{"compound": "unsupported 8-cation-layer (011) slab cleaved from ferroelectric o-HfO2 (Pca21)", "system": "polar axis ∥ c, double-sided NH3 adsorption at 1 per 37 Å² per face", "method": "r2SCAN+rVV10", "remark": "not checked against measurements; it may have no barrier to the lower form; sensitive to the arrangement of H; only metastable; the k-mesh can miss a band edge", "ionization energy I at the face with positive polarization charge [eV]": 3.33, "IP (P⁻ surface) [eV]": 5.73, "EA of the positively polarized surface [eV]": 1.51, "χ (P⁻ surface) [eV]": 3.92, "calculated energy gap (counting any surface states) [eV]": 1.81}
{"compound": "unsupported 3-cation-layer (001) slab cleaved from ferroelectric o-Hf0.5Zr0.5O2 (Pca21)", "system": "polar axis along c, alternating Hf and Zr planes, 2 H2O adsorbed on each surface and 1 H⁺ transferred from the positive to the negative surface per 26 Å² cell", "method": "one-shot HSE06 on r2SCAN+rVV10 orbitals and geometries", "remark": "not checked against measurements; sensitive to the arrangement of H; the k-mesh can miss a band edge", "ionization energy I at the face with positive polarization charge [eV]": 6.85, "IP (P⁻ surface) [eV]": 6.38, "EA of the positively polarized surface [eV]": 0.96, "χ (P⁻ surface) [eV]": 0.49, "calculated energy gap (counting any surface states) [eV]": 5.89}
{"compound": "a free-standing (110) film of 6 cation layers cut from tetragonal (P42/nmc) ZrO2", "system": "indexed on a 3.6 × 3.6 × 5.2 Å cell, in-plane lattice relaxed, with areas as cut, bare", "method": "one-shot HSE06 on r2SCAN+rVV10 orbitals and geometries", "remark": "not checked against measurements; the k-mesh can miss a band edge", "energy from the valence band maximum to the vacuum level (average of both surfaces) [eV]": 8.41, "electron affinity averaged over both surfaces [eV]": 3.41, "calculated energy gap (counting any surface states) [eV]": 5.01}